Calculated properties

Formula & Space group & System & Theory & Result \\
\hline
MnCu$_2$SiS$_4$ (010) & #31 & - & r2SCAN meta-GGA & valence band maximum below the vacuum level 5.33 eV \\
cubic VBaO$_3$ & - & - & r2SCAN meta-GGA & shear modulus 109 GPa; elastic modulus 274 GPa \\
Hf$_4$C$_3$Sb & #194 & - & r2SCAN meta-GGA & rms Fermi velocity 7.05 10⁵ m/s; ħω_p,a 4.90 eV; b-axis plasma energy ħω_p 4.90 eV; plasma energy along the c direction 2.75 eV \\
Sn$_3$Cd$_6$Ba$_2$ & #189 & - & r2SCAN meta-GGA & theoretical density 6.84 g/cm3; energy relative to competing phases 15 meV/atom; cohesive energy E$_c$ 2.25 eV per atom; total density of states (TDOS) at E$_F$ 0.27 per eV per atom \\
V2RuGe & Ama2 & - & r2SCAN meta-GGA & theoretical density 8.62 g/cm3; energy relative to competing phases 14 meV/atom; cohesive energy E$_c$ 5.31 eV per atom; total density of states (TDOS) at E$_F$ 0.56 per eV per atom \\
Sn$_4$La$_{10}$O$_3$ & #139 & - & DFT (PBEsol) & shear modulus 31 GPa; elastic modulus 81 GPa \\
LaYO$_4$ & #11 & - & r2SCAN0 & high-frequency dielectric constant ε$_∞$ 3.11; min ω$_{opt}$(Γ) 67 cm-1; highest optical phonon frequency for q → 0 including the nonanalytic term 920 cm-1 \\
La3YO6 & Ia-3 & - & HSE06 hybrid DFT & V/N 17.4 A^3/atom \\
TiNb3O6 & R-3 & (21-31) surface & r2SCAN+U & surface energy 1.16 J/m² \\
Pb2ZrTiO6 & I4mm & - & Meep, on r2SCAN with the gap of HSE06 & efficiency η of a metalens zone (λ = 633 nm) 54.3 % \\
Sc2O2Se & P-3m1 & - & r2SCAN meta-GGA & E$_f$ -3.22 eV per atom \\
In$_5$Co$_2$Zr$_2$Sc$_2$ & #10 & - & r2SCAN meta-GGA & bulk modulus 86 GPa \\
double perovskite CaSr$_2$TeO$_6$ & - & - & DFT (PBEsol) & E$_f$ -2.47 eV per atom \\
SnMg$_2$GeP$_4$ & #82 & - & r2SCAN meta-GGA & static k value 10.7 \\
Ga$_3$Rh$_4$Y & #166 & - & r2SCAN meta-GGA & theoretical density 9.73 g/cm3; energy relative to competing phases 25 meV/atom; cohesive energy E$_c$ 5.08 eV per atom; total density of states (TDOS) at E$_F$ 0.24 per eV per atom \\
Zn$_2$La$_4$O (112) & #139 & - & r2SCAN meta-GGA & surface energy 0.90 J/m² \\